* BeAg₂SiS₄ in C2, C2 order: PET-OMAD-S (machine-learned potential) shear modulus (VRH average) 15.44 GPa, Hill-averaged Young's modulus 42.82 GPa, highest zone-center phonon frequency of the computed cell 665.1 cm^-1, ΔE relative to the I4̄ configuration 96.79 meV per atom, polycrystalline Poisson's ratio ν (Hill average) 0.386, speed of sound (longitudinal, polycrystalline) 4.446 km/s
* V₂Fe₃Pt₃ intermetallic in Pmmm: MACE-MPA-0 (machine-learned potential) bulk modulus K 206 GPa
* PbGeSeO₆ in P312, +1.5% uniaxial strain along [0001]: Hartree-Fock computed bandgap 10.95 eV
* cobalt chloride CoCl₂ in Fm3̄m: MS2 (remark: not the ground state) maximum site-projected spin moment 2.544 μ_B [measured: CoCl2 (R-3m): ordered moment 3.15 μB (for Co, 4.2 K)]